## oxygen interstitial close to the amorphous HfO2/amorphous InGaZn4O7 interface, 3.1 Å into the amorphous InGaZn4O7 from interface 1, bonded to 1 Ga + 1 In + 2 Zn at charge 0, bonded to 1 Ga + 1 In + 2 Zn at charge -2
HSE06 results
remark: one site in one model; a metastable level; the glass itself may hold the carrier; includes a wider rearrangement of the stack; this method missed its lab check; includes rebonding
vertical level above valence band of amorphous InGaZn4O7 (charge -2 to -1): 0.49 eV
relaxation energy after the vertical transition (charge -2 to -1): 1.15 eV
mass-weighted displacement ΔQ between the charge states (-1/-2): 7.1 amu^½ Å

## O-vacancy defect near the interface of an amorphous Al2O3 film on amorphous InGaZn4O7, d = 1.0 Å from interface 1 into a-InGaZn4O7, first shell 1 Al / 2 Ga / 1 Zn
HSE06 results
remark: one site in one model; one charge is only metastable; the glass itself may hold the carrier; not converged with the cell's size; a lower structure may be missing; this method missed its lab check; includes rebonding
vertical level above valence band of amorphous InGaZn4O7 (charge +1 to +2): 0.81 eV
relaxation energy after the vertical transition (charge +1 to +2): 2.40 eV
mass-weighted displacement ΔQ between the charge states (+2/+1): 17.0 amu^½ Å